Simulation summary

We ran r2SCAN+rVV10 on the band of the bend of OH bonded to Hf and Si (mixed with the wag of NH2 bonded to Hf and N; 2 modes per cell) at the reacting site after the step O-HfCl3* + N2H4 → O-HfCl2(NHNH2)* + HCl (earlier: HfCl4 binds at O-H and loses Cl as HCl) on hydroxylated (101) face of α-cristobalite SiO₂ with 4.9 OH nm⁻² present as single silanols (in-plane cell area of 1.6 nm²) (remark: such values missed their lab check in r2SCAN+rVV10; the product may have lower forms) and found that its harmonic vibrational frequency (intensity-weighted average) is 1059 cm^-1.
We ran rev-vdW-DF2 on the band of the bend of SiH bonded to three C (2 modes per cell) at the reacting site before the step SiH2(g) + H* → SiH3* (at a surface Si atom at a step's edge; with very narrow terraces) on hydrogen-covered (0001̄) face of 4H-SiC with bilayer-height steps (in-plane cell area of 2.6 nm²) (remark: less sure, as it couples to atoms that were held) and found that its harmonic vibrational frequency (intensity-weighted average) is 785 cm^-1.
When the band of the bend of GeH bonded to three Ge (2 modes per cell) at the reacting site after the step Si2H6(g) → Si2H5* + H* (at neighbouring atoms of two dimers in one row (bare Ge and bare Ge)) on clean Ge(001)-2×1 (2.6 nm² cell) is calculated with GGA-PBEsol (remark: the product may have lower forms), the harmonic vibrational frequency (intensity-weighted average) is 526 cm^-1.
We ran rev-vdW-DF2 on the band of the N-H stretch of weakly hydrogen-bonded NH bonded to two Si (one mode per cell) at the reacting site before the step N-H* + SiH3(NiPr2) → N-SiH3* + HNiPr2 on β-Si₃N₄(0001) surface terminated with 6.0 NH₂ and 6.0 NH per nm² (in-plane cell area of 1.5 nm²) (remark: such values missed their lab check in r2SCAN+rVV10) and found that its harmonic frequency is 3260 cm^-1.
We ran r2SCAN+rVV10 on the band of the rock of SiH3 bonded to Ge (4 modes per cell) at the reacting site after the step Si2H6(g) → SiH3* + SiH3* (at neighbouring atoms of two dimers in one row (bare Ge and bare Ge)) on Si(001)-2×1 with all other surface sites capped by H (in-plane cell area of 2.4 nm²) (remark: the product may have lower forms) and found that its harmonic vibrational frequency (intensity-weighted average) is 509 cm^-1 and its harmonic wavenumber with deuterium substituted for hydrogen is 380 cm^-1.
When Ti on Zr's site next to interstitial O in monoclinic ZrO2 (P21/c) (charge 0, C1 symmetry, local vibrational mode: the only one, mainly a stretch of O-O) is calculated with r²SCAN (remark: its lab check passed, but had no case like this; the structure may be metastable in r2SCAN), the harmonic vibrational frequency is 899 cm^-1, the harmonic vibrational frequency with ¹⁸O substituted for ¹⁶O at the defect O atom is 874 cm^-1 and the ω_harm (¹⁶O → ¹⁸O at an O 1.47 Å from the defect O) is 874 cm^-1.
When a complex of Ti at the Hf position and N in an interstitial position in m-hafnium oxide (charge +1, C1 symmetry, local vibrational mode: the only one) is calculated with RPBE at r2SCAN's lattice (remark: its lab check passed, but had no case like this), the harmonic vibrational frequency is 883 cm^-1.
When Sn on Ga's site next to interstitial H in β-Ga2O3 (C2/m) (charge 0, at a 6-fold site of Ga, Cs symmetry, local vibrational mode: the 2nd highest of 3) is calculated with RPBE at r2SCAN's lattice, the harmonic vibrational frequency is 1483 cm^-1.
When a loss peak (mostly the C-H stretch of CH3 bonded to Ru and Si; the lower in wavenumber of 2 such) in the infrared difference spectrum (after less before, reacting groups only, field normal to the surface, 20 cm-1 line width) of the step Cl* + SiMe3* → SiMe3Cl (earlier: SiMe3Cl dissociates at its bond to Cl) on bare Ru(0001) surface (in-plane cell area of 1.0 nm²) is calculated with r2SCAN+rVV10 (remark: such values missed their lab check in r2SCAN+rVV10; the product may have lower forms), the harmonic frequency is 2652 cm^-1.
When a loss peak (mostly the O-H stretch of OH bonded to two Al; the higher in wavenumber of 2 such) in the infrared difference spectrum (after less before, reacting groups only, field normal to the surface, 20 cm-1 line width) of the step O-H* + MoOCl4 → O-MoOCl3* + HCl on hydroxyl-covered (0001) face of alpha-Al₂O₃ with 15.3 bridged OH groups/nm² (in-plane cell area of 1.4 nm²) is calculated with r2SCAN+rVV10 (remark: such values missed their lab check in r2SCAN+rVV10; the product may have lower forms), the harmonic frequency is 3865 cm^-1.
We ran ωB97X-D3(BJ) on gaseous CrOCl2⁺ (doublet, cation of: dichlorooxochromium) and found that its harmonic wavenumber of normal mode 1 of 6 in order of increasing frequency is 114 cm^-1, its harmonic wavenumber of normal mode 2 of 6 in order of increasing frequency is 190 cm^-1, its harmonic wavenumber of normal mode 3 of 6 in order of increasing frequency is 278 cm^-1, its harmonic wavenumber of normal mode 4 of 6 in order of increasing frequency is 503 cm^-1, its harmonic wavenumber of normal mode 5 of 6 in order of increasing frequency is 596 cm^-1 and its harmonic wavenumber of normal mode 6 of 6 in order of increasing frequency is 1206 cm^-1.
When a complex of Li at the Ga position and H in an interstitial position in wurtzite gallium nitride (P6₃mc) (charge -1, C3v symmetry, local vibrational mode: the 2nd highest of 6, a bend or wag of H across its bond to N, 2-fold degenerate) is calculated with r²SCAN, the harmonic vibrational frequency is 835 cm^-1 and the harmonic vibrational wavenumber after ⁷Li → ⁶Li substitution of the defect Li atom is 839 cm^-1.